First-principles data

- Ag8In3Sn in R3m: LDA (remark: doubtful: it includes the strain energy of another functional's geometry) formation energy from the elements 0.05 eV/atom
- AgBSe2 in C2/c: HSE06 formation energy from the elements -0.12 eV/atom
- NbWMoS6 in P3m1: r2SCAN+SOC (remark: doubtful: it includes the strain energy of another functional's geometry) formation energy from the elements -1.02 eV/atom
- CoCu7 in P-6m2, #187: OFR2 (remark: doubtful: it includes the strain energy of another functional's geometry) formation energy from the elements 0.10 eV/atom